{"compound": "Sn₂Te₅", "space_group": "No. 12", "method": "PET-MAD-S 1.6 (machine-learned potential)", "compression modulus [GPa]": 15}
{"compound": "ZnNa₂OTe", "space_group": "No. 123", "method": "vdW-DF2", "compression modulus [GPa]": 37}
{"compound": "GaInCu₂O₄", "space_group": "No. 58", "method": "PET-MAD-S 1.6+D3(BJ) (machine-learned potential)", "compression modulus [GPa]": 154}
{"compound": "BiCdSrK₂Sb", "space_group": "No. 24", "method": "r2SCAN", "compression modulus [GPa]": 20}
{"compound": "AgAlSiS4", "space_group": "I-4", "method": "r2SCAN", "compression modulus [GPa]": 44}
{"compound": "TaNb2MoP4", "space_group": "Pmm2", "method": "PBEsol", "compression modulus [GPa]": 212}
{"compound": "CoAuIn3", "space_group": "P3m1", "method": "PBEsol", "compression modulus [GPa]": 105}
{"compound": "IrCuAl2", "space_group": "Fm-3m", "method": "LDA", "compression modulus [GPa]": 196}
{"compound": "Ag2YGaSe4", "space_group": "I-4", "method": "PET-MAD-S 1.6 (machine-learned potential)", "compression modulus [GPa]": 50}
{"compound": "GaAlSb2", "space_group": "P21/m", "method": "PET-MAD-S 1.6+D3(BJ) (machine-learned potential)", "compression modulus [GPa]": 54}
{"compound": "Zr₄N₂SbS", "space_group": "No. 187", "method": "PBEsol", "compression modulus [GPa]": 172}
{"compound": "Ca2LuWO6", "space_group": "C2/m", "method": "PET-OMAD-S (machine-learned potential)", "compression modulus [GPa]": 142}
{"compound": "PtSbSe", "space_group": "No. 31", "method": "PET-MAD-S 1.6 (machine-learned potential)", "compression modulus [GPa]": 93}
{"compound": "Sn₂PbSSe₂", "space_group": "No. 164", "method": "PET-MAD-S 1.6 (machine-learned potential)", "compression modulus [GPa]": 50}
{"compound": "scandium oxyorthosilicate", "space_group": "No. 141", "method": "PBEsol", "compression modulus [GPa]": 173}
{"compound": "AlPd₂ScSr", "space_group": "No. 119", "method": "HSE06", "compression modulus [GPa]": 69}
{"compound": "lutetium pyrogermanate", "space_group": "No. 12", "method": "SevenNet-l3i5 (machine-learned potential)", "compression modulus [GPa]": 133}
{"compound": "Zn₂Ni₄La", "space_group": "No. 139", "method": "PET-OMat-S (machine-learned potential)", "compression modulus [GPa]": 111}
{"compound": "TiRu2RhAl2", "space_group": "Cmmm", "method": "PBEsol", "compression modulus [GPa]": 222}
{"compound": "PbIn₂CdO₆", "space_group": "No. 148", "method": "PBEsol", "compression modulus [GPa]": 116}
{"compound": "Nb₂WC₂Si", "space_group": "No. 194", "method": "PBEsol", "compression modulus [GPa]": 256}
{"compound": "RbCsSe", "space_group": "No. 216", "method": "PBEsol", "compression modulus [GPa]": 14}
{"compound": "ScB2C2", "space_group": "I4/mcm", "method": "PBEsol", "compression modulus [GPa]": 191}
{"compound": "AlGa₂As₃", "space_group": "No. 36", "method": "PBEsol", "compression modulus [GPa]": 70}